Calculated properties

Crystal	System	Method	Remark	Result
5-layer stack of GaSe in AbbA CaaC AbbA CaaC AbbA stacking	site order: bottom to top, uppercase = anion	rev-vdW-DF2 with spin-orbit coupling	not checked against measurements	CBM at Γ vs. vacuum (top surface) -4.430 eV; share of the CBM partial charge density in layer 1 from the bottom 15 %; share of the CBM partial charge density in layer 2 from the bottom 22 %; share of the CBM partial charge density in layer 3 from the bottom 25 %; share of the CBM partial charge density in layer 4 from the bottom 22 %; share of the CBM partial charge density in layer 5 from the bottom 15 %
5-layer stack of WSe2 in AbA BcB CbC BcB AbA stacking	site order: bottom to top, uppercase = anion	HSE06 on r2SCAN+rVV10 geometries	not checked against measurements	conduction-band minimum (CBM) located 0.53 of the way from Γ to K, measured from the upper-surface vacuum level -3.582 eV; share of the CBM partial charge density in layer 1 from the bottom 9 %; share of the CBM partial charge density in layer 2 from the bottom 24 %; share of the CBM partial charge density in layer 3 from the bottom 35 %; share of the CBM partial charge density in layer 4 from the bottom 24 %; share of the CBM partial charge density in layer 5 from the bottom 9 %
5-layer stack of BN in Ab Ba Cb Bc Cb stacking	site order: bottom to top, uppercase = anion	HSE06 on r2SCAN+rVV10 geometries	not checked against measurements	conduction band minimum at M relative to the top vacuum level -1.098 eV; share of the CBM partial charge density in layer 1 from the bottom 23 %; share of the CBM partial charge density in layer 2 from the bottom 38 %; share of the CBM partial charge density in layer 3 from the bottom 26 %; share of the CBM partial charge density in layer 4 from the bottom 11 %; share of the CBM partial charge density in layer 5 from the bottom 2 %
a 5-layer stack of WS2 in AbA CaC BcB CaC AcA stacking	sites lettered from the bottom, anions in capitals	r2SCAN+rVV10	not checked against measurements	conduction-band minimum (CBM) located 0.53 of the way from Γ to K, measured from the upper-surface vacuum level -4.085 eV; share of the CBM partial charge density in layer 1 from the bottom 4 %; share of the CBM partial charge density in layer 2 from the bottom 19 %; share of the CBM partial charge density in layer 3 from the bottom 39 %; share of the CBM partial charge density in layer 4 from the bottom 27 %; share of the CBM partial charge density in layer 5 from the bottom 10 %
5-layer MoSe2 with AbA BcB AbA BcB AbA stacking	site order: bottom to top, uppercase = anion	HSE06 on r2SCAN+rVV10 geometries	not checked against measurements	conduction-band minimum (CBM) located 0.56 of the way from Γ to K, measured from the upper-surface vacuum level -3.886 eV; share of the CBM partial charge density in layer 1 from the bottom 9 %; share of the CBM partial charge density in layer 2 from the bottom 22 %; share of the CBM partial charge density in layer 3 from the bottom 37 %; share of the CBM partial charge density in layer 4 from the bottom 22 %; share of the CBM partial charge density in layer 5 from the bottom 9 %
5-layer stack of InSe in AbbA BccB CaaC AbbA BccB stacking	site order: bottom to top, uppercase = anion	r2SCAN+rVV10	not checked against measurements	CBM at Γ vs. vacuum (top surface) -4.577 eV; share of the CBM partial charge density in layer 1 from the bottom 13 %; share of the CBM partial charge density in layer 2 from the bottom 22 %; share of the CBM partial charge density in layer 3 from the bottom 27 %; share of the CBM partial charge density in layer 4 from the bottom 24 %; share of the CBM partial charge density in layer 5 from the bottom 15 %
5-layer stack of GaS in AbbA BccB CaaC AbbA BccB stacking	site order: bottom to top, uppercase = anion	r2SCAN+rVV10	not checked against measurements	conduction band minimum at M relative to the top vacuum level -3.925 eV; share of the CBM partial charge density in layer 1 from the bottom 10 %; share of the CBM partial charge density in layer 2 from the bottom 30 %; share of the CBM partial charge density in layer 3 from the bottom 34 %; share of the CBM partial charge density in layer 4 from the bottom 21 %; share of the CBM partial charge density in layer 5 from the bottom 6 %
5L-MoS2 in the AbA/BaB/AcA/CbC/BcB stacking configuration	site order: bottom to top, uppercase = anion	rev-vdW-DF2 with spin-orbit coupling	not checked against measurements	conduction-band minimum (CBM) located 0.53 of the way from Γ to K, measured from the upper-surface vacuum level -4.687 eV; share of the CBM partial charge density in layer 1 from the bottom 19 %; share of the CBM partial charge density in layer 2 from the bottom 46 %; share of the CBM partial charge density in layer 3 from the bottom 25 %; share of the CBM partial charge density in layer 4 from the bottom 8 %; share of the CBM partial charge density in layer 5 from the bottom 2 %